free-standing (001) slab of polar orthorhombic (Pca21) HfO$_{2}$ with 6 cation layers, polar axis: c, biaxial strain: -3%, adsorbates: none, face labels: by as-cut polarization by r2SCAN+rVV10 (remark: not checked against measurements) -> in-plane stress along the cell's 4.86 Å edge (of the equally strained bulk crystal, positive if tensile) -16.14 GPa, in-plane stress perpendicular to the cell's 4.86 Å edge (of the equally strained bulk crystal, positive if tensile) -17.71 GPa, in-plane shear stress magnitude along the cell's 4.86 Å edge (of the equally strained bulk crystal) 0.03 GPa